DFT results

Within r2SCAN+rVV10 with HSE06 band edges, the TlInSe2(211)/tetragonal GeO2(110) interface (remark: this method missed its lab check) is found to have a conduction band offset (film relative to the substrate) of 0.43 eV.
alpha-SnS [Pnma] was studied in HSE06+SOC, where its Seebeck coefficient along c at zero doping and T = 300 K equals -867 μV K⁻¹.
Mn3Rh3Pt2 [Cmmm] was studied in r2SCAN meta-GGA, where its Vzz at the Pt nucleus equals 10.3 ×10²¹ V/m² and its ηQ(Pt) equals 0.21.
Within r2SCAN meta-GGA, Co-Zr-P metallic glass (18 at.% Zr and 6 at.% P, balance Co) (remark: a learned potential made the glass; the density missed its lab check) is found to have a mean coordination by solid-angle shells of 12.300 and a mean bond length by solid-angle shells of 2.629 Å.
Within r2SCAN meta-GGA, V3Rh2Pt [Imma] is found to have a Vzz at the Pt nucleus of 2.65 ×10²¹ V/m² and a ηQ(Pt) of 0.58.
Within r2SCAN meta-GGA, the 193Ir Mössbauer spectrum of Ir2Cu2Zn3 [P-1] is found to have an iridium quadrupole splitting Δ of -0.88 mm/s, a Vzz at the Ir nucleus of -5.48 ×10²¹ V/m² and a ηQ(Ir) of 0.52.
Within r2SCAN+SOC, CrFe2Ni [I4/mmm] is found to have an orbital moment μL of Cr for spins parallel to the c axis of -0.001 μ_B, an orbital moment μL of Fe for spins parallel to the c axis of 0.052 μ_B, an orbital magnetic moment of chromium with spins along the a axis of -0.010 μ_B and an orbital magnetic moment of iron with spins along the a axis of 0.048 μ_B.
Within r2SCAN+SOC, VFePt6 [P4/mmm] is found to have an anisotropy constant K of 3.61 MJ/m³, a magnetic anisotropy ΔE of 1.3 meV per magnetic atom, an anisotropy field Ba of 15 T, a magnetic hardness parameter of 3.47 and an upper limit of the energy product of 75 kJ/m³.
A vacancy on the S sublattice in La5O2NS4 [C2/m] (4i site, fractional coordinates 0.34, 0, 0.76, growth regime where this defect forms most readily) was studied in r2SCAN with HSE06 band edges (remark: further charges may be stable), where its formation energy E_f of the defect with charge +1 for a Fermi level at the top of the valence band equals -0.77 eV.
YRh5 on AlGaN2(10-10) was studied in r2SCAN with HSE06 band edges (remark: this method failed its lab check), where its φBn equals 2.21 eV and its φBp equals 1.97 eV.
Cs3VO(CO3)(O2)2 [Cm] was studied in r2SCAN meta-GGA, where its r.m.s. amplitude of vibration of carbon parallel to the a axis at 298 K equals 0.129 Å, its RMS atomic displacement (C, b axis, 298 K) equals 0.135 Å, its u_rms of C along c at 298 K equals 0.136 Å, its r.m.s. amplitude of vibration of oxygen parallel to the a axis at 298 K equals 0.157 Å, its RMS atomic displacement (O, b axis, 298 K) equals 0.165 Å and its u_rms of O along c at 298 K equals 0.153 Å.
Within r2SCAN+rVV10 with HSE06 band edges, the HfS2(0001)/Ga2S3(010) interface is found to have a valence band offset (film relative to the substrate) of 0.19 eV and a conduction band offset (film relative to the substrate) of -0.94 eV.